Computed values

Crystal, Theory, Result
HfSi2(010) (Cmcm)/CdTe(110) (F-43m) junction, r2SCAN+rVV10, shortest distance across 2.77 Å; interface dipole -0.246 eV
Sb(0001) (R-3m)/Sb2TeSe2(0001) (R3m) junction, r2SCAN+rVV10, shortest distance across 3.78 Å; interface dipole -0.116 eV
Pd3Sn(111) (Pm-3m)/MoTe2(0001) (P6_3/mmc) junction, r2SCAN+rVV10, shortest distance across 2.77 Å; interface dipole 0.576 eV
PtCoO2(01-12) (R-3m)/BaZrO3(110) (Pm-3m) junction, r2SCAN+rVV10, shortest distance across 1.89 Å; interface dipole 0.851 eV
Bi(01-12) (R-3m)/BaSiN2(010) (Cmce) junction, r2SCAN+rVV10, shortest distance across 3.66 Å; interface dipole 2.03 eV
LaInO3(110) (Pnma)/WSe2(0001) (P6_3/mmc) junction, r2SCAN+rVV10, shortest distance across 3.01 Å; interface dipole 0.0841 eV
"CuScO2(10-10) (P6_3/mmc)/Si(111) (Fd-3m) junction, fit 2", r2SCAN+rVV10, shortest distance across 1.72 Å
V2B3(010) (Cmcm)/TiO2(100) (P4_2/mnm) junction, r2SCAN+rVV10, shortest distance across 1.85 Å; interface dipole -1.37 eV